Calculated properties

When Pt on Ga's site in wurtzite GaN [P63mc] (charge +2, spin 1/2, about Cs symmetry, nucleus: Ga with 4 N at 1.92 to 2.01 Å, 3.21 Å from the atom with the most spin, mean of 4 alike) is calculated with PBEsol on HSE06 geometries (remark: the isotropic part lacks core polarization), the gallium-69 contact hyperfine constant is -12.9 MHz and the axial hyperfine coupling constant b of ⁶⁹Ga (with A∥ = a + 2b) is -0.68 MHz.

We ran HSE06 on a vacancy–N defect pair ($\mathrm{V_{Ga}}$–$\mathrm{N_{P}}$) in 3C-GaP (charge -1, spin 1, about C3v symmetry, nucleus: Ga with 4 P at 2.34 to 2.37 Å, 2.34 Å from the atom with the most spin, mean of 3 alike) (remark: the isotropic part lacks core polarization) and found that its gallium-69 contact hyperfine constant is -23.2 MHz and its axial hyperfine coupling constant b of ⁶⁹Ga (with A∥ = a + 2b) is 0.87 MHz.

We ran HSE06 on a Zn–Ga defect pair ($\mathrm{Zn_{Ga}}$–$\mathrm{Ga_{As}}$) in zinc blende GaAs [F-43m, No. 216] (charge 0, spin 1/2, about Cs symmetry, nucleus: Ga with 3 As at 2.42 to 2.47 Å and 1 Ga at 2.50 Å, 2.5 Å from the atom with the most spin, mean of 2 alike) (remark: probably depends on the cell's size; the isotropic part lacks core polarization) and found that its gallium-69 contact hyperfine constant is 173 MHz and its axial hyperfine coupling constant b of ⁶⁹Ga (with A∥ = a + 2b) is 42.7 MHz.

We ran PBEsol on HSE06 geometries on a H–Li defect pair ($\mathrm{H_{i}}$–$\mathrm{Li_{Ga}}$) in β-Ga$_{2}$O$_{3}$ [C2/m, No. 12] (charge +1, spin 1, on the Ga site with 4 O at a mean 1.84 Å, about Cs symmetry, nucleus: Ga with 4 O at 1.82 to 1.89 Å, 1.89 Å from the atom with the most spin, mean of 2 alike) (remark: the isotropic part lacks core polarization) and found that its gallium-69 contact hyperfine constant is -34.3 MHz and its axial hyperfine coupling constant b of ⁶⁹Ga (with A∥ = a + 2b) is 0.71 MHz.

When a Zn–W defect pair ($\mathrm{Zn_{Ga}}$–$\mathrm{W_{In}}$) in InGaZnO$_{4}$ [P2/m, No. 10] (Ga and Zn ordered in rows, charge 0, spin 1, on the In site with 6 O at a mean 2.19 Å, about Cs symmetry, nucleus: Ga with 5 O at 1.86 to 2.16 Å, 3.6 Å from the atom with the most spin) is calculated with PBEsol on HSE06 geometries (remark: sensitive to the k-mesh; rough, as it's sensitive to the k-mesh; the isotropic part lacks core polarization), the gallium-69 contact hyperfine constant is 3.57 MHz and the axial hyperfine coupling constant b of ⁶⁹Ga (with A∥ = a + 2b) is 0.50 MHz.